DFT results

Q: What does ωB97M-V//r2SCAN+rVV10 give for the etch step (*O)3Si(OH) + HCl(g) + H2O(g) → (*O)3SiCl + H2O(g) + H2O(g) (HCl replacing OH, with H2O as the proton's relay) on α-cristobalite SiO2(101) with 4.9 single silanols per nm² (1.63 nm² cell) (remark: not checked against measurements)?
A: The co-adsorption energy of both molecules before reaction (negative if bound) is -1.08 eV, the ΔE_rxn (separated reactants → separated products) is 0.19 eV, the energy of the adsorbed products relative to the separated reactants, before desorption is -0.29 eV and the desorption energy of the two gaseous products together is 0.48 eV.